Simulation summary

Formula & Case & Theory & Remark & Result \\
\hline
the reaction Rh(acac)(cod)* → Rh(acac)* + cod* on Rh(111) precovered with 5.1 O per nm² & 1.57 nm² cell, acac: acetylacetonate, cod: 1,5-cyclooctadiene & harmonic transition-state theory on r²SCAN+rVV10//rev-vdW-DF2 & the same calculation in rev-vdW-DF2 missed its lab check on clean surfaces' barriers; the barrier may be far too high, as the path may not begin at the reactant's lowest pose; only an estimate, as no saddle converged; the slab's lower magnetic state isn't used; may be too fast, as any rise to the separated fragments isn't counted & log10 of the forward rate coefficient in s⁻¹ at 200 °C -8.2; log10 of the forward rate coefficient in s⁻¹ at 300 °C -4.3; log10 of the forward rate coefficient in s⁻¹ at 400 °C -1.5 \\
surface reaction CF$_3$C(O)$_2$CC(CF$_3$)O_ads → CC(CF$_3$)O_ads + CF$_3$C(O)O_ads over Ir(100) & - & harmonic transition-state theory on r²SCAN+rVV10//rev-vdW-DF2 & the same calculation in rev-vdW-DF2 missed its lab check on barriers & log10 of the forward rate coefficient in s⁻¹ at 200 °C 7.9; log10 of the forward rate coefficient in s⁻¹ at 300 °C 8.8; log10 of the forward rate coefficient in s⁻¹ at 400 °C 9.5; log10 of the reverse reaction rate per site in s⁻¹ at unit coverages and 300 °C 2.7 \\